Simulation summary

[DFT-r2SCAN] CaMnCuC in P4/nmm, #129: bare intraband plasma frequency ħω_p = 3.29 eV, unscreened plasma energy (minimum over polarisation directions) = 1.96 eV, lowest plasmon excitation energy = 11.44 eV, localised surface plasmon Q factor (−ε_1/ε_2) for 633 nm light = 0.21, solar absorptivity of the opaque material = 49 %, light transmittance τ_v of a 10 nm layer = 40 %
[DFT-r2SCAN] L12 Pt₃Cu: bare intraband plasma frequency ħω_p = 6.62 eV, lowest plasmon excitation energy = 21.65 eV, localised surface plasmon Q factor (−ε_1/ε_2) for 633 nm light = 0.78, solar absorptivity of the opaque material = 22 %, light transmittance τ_v of a 10 nm layer = 18 %, mean imaginary dielectric constant ε₂ due to interband transitions at wavelengths of 800 to 2500 nm = 62
[DFT-r2SCAN] Ca₄Au in Pm3̄m, #221: bare intraband plasma frequency ħω_p = 3.33 eV, lowest plasmon excitation energy = 4.11 eV, spectral width of the transmission window above the plasmon = 0.00 eV, localised surface plasmon Q factor (−ε_1/ε_2) for 633 nm light = 1.3, solar absorptivity of the opaque material = 34 %, light transmittance τ_v of a 10 nm layer = 54 %
[DFT-r2SCAN] VCo6Ga in P4/mmm: bare intraband plasma frequency ħω_p = 3.72 eV, unscreened plasma energy (minimum over polarisation directions) = 3.42 eV, lowest plasmon excitation energy = 13.64 eV, localised surface plasmon Q factor (−ε_1/ε_2) for 633 nm light = 0.16, solar absorptivity of the opaque material = 35 %, light transmittance τ_v of a 10 nm layer = 15 %
[DFT-r2SCAN] W₂Rh₉Cu in P4/mmm, #123: bare intraband plasma frequency ħω_p = 5.16 eV, unscreened plasma energy (minimum over polarisation directions) = 4.22 eV, lowest plasmon excitation energy = 9.80 eV, localised surface plasmon Q factor (−ε_1/ε_2) for 633 nm light = 0.04, solar absorptivity of the opaque material = 30 %, light transmittance τ_v of a 10 nm layer = 7 %
[DFT-r2SCAN] ScFe₃C in Pm3̄m, #221: bare intraband plasma frequency ħω_p = 2.72 eV, lowest plasmon excitation energy = 12.60 eV, solar absorptivity of the opaque material = 51 %, light transmittance τ_v of a 10 nm layer = 31 %, mean imaginary dielectric constant ε₂ due to interband transitions at wavelengths of 800 to 2500 nm = 24
[r2SCAN+rVV10] InSn₂Se₃ in Immm, #71: bare intraband plasma frequency ħω_p = 3.37 eV, unscreened plasma energy (minimum over polarisation directions) = 3.08 eV, lowest plasmon excitation energy = 15.14 eV, interband absorption onset energy = 0.44 eV, solar absorptivity of the opaque material = 47 %, light transmittance τ_v of a 10 nm layer = 15 %
[DFT-r2SCAN] ScTa2Al4 in I4/mmm: bare intraband plasma frequency ħω_p = 3.90 eV, unscreened plasma energy (minimum over polarisation directions) = 3.82 eV, lowest plasmon excitation energy = 17.10 eV, solar absorptivity of the opaque material = 46 %, light transmittance τ_v of a 10 nm layer = 23 %, energy width ΔE of the hyperbolic window = 0.00 eV